Simulation summary

α-cristobalite SiO2(101) with 4.9 single silanols per nm², C atom (in C9H23HfN2O; bonded to 3 H and N; 3.9 Å above the adsorbate-free surface's top heavy atom) of the adsorbed product of the step O-Hf(NEtMe)3* + iPrOH → O-Hf(NEtMe)2(OiPr)* + HNEtMe (earlier: Hf(NEtMe)4 binds at O-H and loses NEtMe as HNEtMe), coverage 0.61 per nm² by r2SCAN ΔSCF on r2SCAN+rVV10 geometries (remark: not checked against measurements; the product may have lower forms) -> C 1s CLS referenced to C bonded to 3 H and N in free Hf(NMeEt)4, average of 4 like atoms -0.18 eV, initial-state part of the C 1s shift relative to C bonded to 3 H and N in gaseous Hf(NEtMe)4, a mean over 4 such atoms 0.19 eV, C 1s CLS final-state contribution (ref. C bonded to 3 H and N, gaseous Hf(NEtMe)4, mean over 4 such atoms) -0.37 eV